Cu (copper) (Fm-3m, no. 225), pair of substitutional titanium (replacing copper) and interstitial boron atoms, 108-site cell, d_pair = 4.09 Å, 1 host neighbor in common, CN(B–Cu) = 6; PBEsol on rescaled r²SCAN geometries (remark: not checked against measurements; the lone B has another site of nearly the same energy); binding energy (positive if they attract) -0.023 eV